Q: What does r2SCAN+rVV10 give for Y2Mn3P4 (C2/m, monoclinic)?
A: The largest atomic magnetic moment is 3.77 μ_B, the saturation magnetization is 0.00 T, the abs((N_↑ − N_↓)/(N_↑ + N_↓)) at EF is 0.00 % and the energetic preference for ferromagnetism over the lowest-lying alternative ordering is -244 meV per magnetic atom.